Calculated properties

* TaMoSe₄ in P6̄m2, neutral antisite Se on the Mo sublattice, 24-atom cell, from the pure elements: DFT (r2SCAN) (remark: doubtful: it includes the strain energy of another functional's geometry) formation energy 5.18 eV
* Ba4HfO6 in R-3c: DFT (PBEsol) a-axis lattice constant 10.32 Å, lattice constant c 12.85 Å, crystallographic density Dx 6.924 g/cc, ⟨dNN⟩ 2.348 Å, mean Hf–neighbor distance (6 nearest neighbors) 2.116 Å
* ordered MoS₁.₅Se₀.₅ in P3m1, neutral antisite S on the Se sublattice, 24-atom cell, from the pure elements: PET-OMat-S+D3(BJ) (machine-learned potential) formation energy -0.54 eV
* ordered Sn₀.₅Ge₀.₅Se in Pmc2₁, nanosheet, 1 layer: HSE06@PBE (remark: doubtful) ionization energy 4.58 eV
* beta-Si3N4 in P63/m, (0001) surface, 5.8 Å film: PBE+D3(BJ) ionization energy 6.18 eV
* hcp Y in P6₃/mmc, (101̄0) facet, 18.7 Å film: DFT-LDA (remark: doubtful: it includes the strain energy of another functional's geometry) surface formation energy 1.07 J/m2
* ScInN2, (010) film, about 8 Å thick ({110} on the underlying cubic axes), with Y for the outermost Sc: DFT (r2SCAN) ionization energy 3.64 eV
* ordered Mg₀.₂₅Zn₀.₇₅S in P4̄3m: DFT-LDA cell volume per atom 19.6 Å^3/atom
* CdSe, (101̄0) thin film, about 11 Å thick: DFT (r2SCAN) E_vac − E_CBM 4.35 eV
* Ba₂PtAuAs₂ in P6̄m2: SevenNet-0 (machine-learned potential) G_VRH 19.23 GPa, Hill-averaged Young's modulus 51.86 GPa, elastic constant C11 99.79 GPa, elastic constant C12 62.33 GPa, elastic constant C13 36.18 GPa, elastic constant C33 67.06 GPa
* CuGaI4 in C2/m: PBE+D3(BJ) a-axis lattice constant 13.51 Å, lattice parameter b 3.979 Å, lattice constant c 6.914 Å, crystallographic density Dx 5.808 g/cc, ⟨dNN⟩ 2.804 Å, cell angle beta (conventional cell) 99.60 °
* AlGa₅Se₃S₃, nanosheet: HSE03 calculated widest band gap in the vicinity of the Fermi level 2.538 eV, calculated energy separation between the highest filled and lowest empty states 2.538 eV
* KHgAs in P63/mmc, Al substituting for Hg, 1 in 8: DFT (PBEsol) calculated energy separation between the highest filled and lowest empty states 0.000 eV
* MnGaGe in P4/nmm, (100) surface, 9.9 Å film: DFT (PBEsol) (remark: doubtful: it includes the strain energy of another functional's geometry) surface formation energy 1.39 J/m2
* BaSrTiSnO₆ in I4̄: revPBE (remark: doubtful) hole effective mass mh* harmonically averaged over directions 1.321 m_e
* HgCdSTe in R3m, (112̄0) facet, 8.9 Å film: DFT (PBE) E_vac − E_CBM 4.31 eV
* BaSrTi₂O₆ in Amm2, N-on-O substitution (site 4 of 4), 16.7% N: DFT (PBE) net spin magnetisation per cell 1 μ_B, largest single-site spin moment (m_max) 0.253 μ_B
* D023-ZrGa₃, (100) facet, 8.0 Å film: DFT (PBE) surface formation energy 1.25 J/m2
* rhombohedral Sb₂Se₃, nanosheet, 1 layer: HSE06+D3(BJ) E_vac − E_CBM 4.69 eV [measured: Sb2Se3 (Pnma): electron affinity 4.15 eV]
* Mo2Fe in Fmmm, (001) surface, 19.3 Å film: vdW-DF2 (remark: doubtful: it includes the strain energy of another functional's geometry) surface formation energy 2.43 J/m2
* ZnHgSTe in R3m: DFT (PBE) calculated energy separation between the highest filled and lowest empty states 0.000 eV
* LaSc₂BiO₆ in R3, Zr-on-Sc substitution (site 2 of 2), 25% Zr: DFT (PBE) calculated widest band gap in the vicinity of the Fermi level 1.864 eV, calculated energy separation between the highest filled and lowest empty states 0.000 eV
* VNbC₂ in C2/m: DFT (PBE) cell volume per atom 10.3 Å^3/atom
* PtPdNi₂Si₃Ge in Pm: BLYP formation enthalpy -0.32 eV atom⁻¹
* cubic AlSb, (110) facet, 6.5 Å film: LAK E_vac − E_CBM 4.96 eV [measured: electron affinity 3.65 eV (single crystal, (110) face, photoelectric threshold minus gap)]
* Y₂O₃ in R3̄c, (0001) facet, 10.1 Å film: DFT (PBE) calculated smallest direct gap 2.434 eV [measured: bulk Y2O3 (Ia-3): band gap 5.6 eV (approximate value)]
* L1₁-ordered PtCu, (112̄0) facet, 8.2 Å film: WC calculated E_gap 0.00 eV
* NbC in Immm: DFT (PBEsol) a-axis lattice constant 3.147 Å, lattice parameter b 3.144 Å, lattice constant c 4.447 Å, crystallographic density Dx 7.918 g/cc, ⟨dNN⟩ 2.224 Å, mean Nb–neighbor distance (6 nearest neighbors) 2.224 Å [measured: NbC (Fm-3m): density 7.788 g/cm³]
* GaAl₅ in C2/m, (100) facet, 18.1 Å film: DFT (PBEsol) ⟨dNN⟩ 2.798 Å, distance between the top and bottom atomic planes of the slab 16.19 Å, shortest interatomic distance 2.785 Å
* Zr₂GeSiO₈ in I4̄: hybrid DFT (HSE06) calculated widest band gap in the vicinity of the Fermi level 5.769 eV, calculated energy separation between the highest filled and lowest empty states 5.769 eV
* ThCr2Si2-type SrCo₂P₂, (101) facet, 7.1 Å film: DFT-LDA (remark: doubtful: it includes the strain energy of another functional's geometry) surface formation energy 1.39 J/m2
* NaLiTaNbO₆ in R3: HSE03 calculated widest band gap in the vicinity of the Fermi level 4.460 eV, calculated energy separation between the highest filled and lowest empty states 4.460 eV